First-principles data

According to TPSS, Hg2STe (R-3m) has a density of states N(E) averaged over approximately E_F ± 0.2 eV of 0.503 states/eV per atom and an average Fermi velocity of 5.799 10⁵ m/s.

At the DFT (r2SCAN) level, Ge4SSe2Te (Pm) shows a harmonic mean of the directional hole effective masses of 0.491 m_0.

At the PET-MAD-S 1.6 (machine-learned potential) level, Bi2 P2 Se3 (R3̄m) (remark: doubtful: it relaxed to a cell whose proportions differ from the given one's by over 8%) shows a single-crystal elastic constant C44 of 7.67 GPa.

According to DFT (PBEsol), Cd2 Se1 Te1 (C2/m) has a volume per atom of 25 Å³ per atom.